Fe6BGe2 (space group P-62m) | r2SCAN meta-GGA | ΔE_f -0.10 eV atom⁻¹
PdAlCl6 (space group P-1) | GAM (remark: doubtful: it includes the strain energy of another functional's geometry) | ΔE_f -0.63 eV atom⁻¹
Sc4PbAsTe2 (space group P2/m) | r2SCAN meta-GGA | ΔE_f -1.23 eV atom⁻¹
Bi2AsS (space group R-3m) | RPA@r2SCAN | ΔE_f -0.08 eV atom⁻¹
C2H3AuClN (space group P21/m) | r2SCAN+rVV10 | ΔE_f -0.11 eV atom⁻¹
CaNiCoC2 (space group I-4m2) | MS-PBEl | ΔE_f 0.13 eV atom⁻¹
CsTlZn2Sb2 (space group P-3m1) | MACE-MPA-0 (machine-learned potential) | ΔE_f -0.22 eV atom⁻¹
HfGe2 (space group Cmcm) | WC (remark: doubtful: it includes the strain energy of another functional's geometry) | ΔE_f -0.55 eV atom⁻¹
CaV3O8 (space group C2/m) | r2SCAN meta-GGA | ΔE_f -2.78 eV atom⁻¹
Cs2Cu2HfSe4 (space group C222) | DFT (PBEsol) | ΔE_f -0.99 eV atom⁻¹
V4FeZn (space group P4/mmm) | MACE-MPA-0 (machine-learned potential) | ΔE_f -0.01 eV atom⁻¹
CaRhBr6 (space group R-3) | optPBE-vdW (remark: doubtful: it includes the strain energy of another functional's geometry) | ΔE_f -1.19 eV atom⁻¹
TiCr2NbO8 (space group C222) | r2SCAN meta-GGA | ΔE_f -2.70 eV atom⁻¹
Zr4PbCdC2 (space group P-6m2) | rSCAN (remark: doubtful: it includes the strain energy of another functional's geometry) | ΔE_f -0.77 eV atom⁻¹
Zr2PtNi3In2 (space group P-4m2) | BLYP | ΔE_f -0.48 eV atom⁻¹
Ge4SSe2Te (space group P2/m) | LAK (remark: doubtful: it includes the strain energy of another functional's geometry) | ΔE_f 0.07 eV atom⁻¹
Ca2N2Br (space group C2/c) | PET-MAD-S 1.6 (machine-learned potential) | ΔE_f -1.31 eV atom⁻¹
NbRu4Al3 (space group Cmmm) | r2SCAN meta-GGA | ΔE_f -0.74 eV atom⁻¹
BaBi2Al2O7 (space group R32) | LAK (remark: doubtful: it includes the strain energy of another functional's geometry) | ΔE_f -2.49 eV atom⁻¹
Ca2LaYCu2Se6 (space group Pm) | SevenNet-l3i5 (machine-learned potential) | ΔE_f -1.52 eV atom⁻¹
NaMgBiI6 (space group P312) | r2SCAN meta-GGA | ΔE_f -1.11 eV atom⁻¹
Nb4Mn3Fe (space group Pmmm) | r2SCAN meta-GGA (remark: doubtful: it includes the strain energy of another functional's geometry) | ΔE_f 0.04 eV atom⁻¹
Sr3Nb2O8 (space group R-3m) | DFT-LDA (remark: doubtful: it includes the strain energy of another functional's geometry) | ΔE_f -3.29 eV atom⁻¹
CaMg2Hf9C3 (space group P-3m1) | DFT (PBEsol) | ΔE_f -0.21 eV atom⁻¹